Calculated properties

## tetragonal Co2Lu (I4_1/amd)
DFT (PBE) results
anisotropy field B_a (SCF, GGA-PBE): 3.4 T
magnetic hardness parameter from self-consistent PBE calculations: 1.80
ideal maximum energy product (BH)_max calculated self-consistently with PBE: 53 kJ/m³
net magnetisation μ0M calculated with the PBE functional: 0.52 T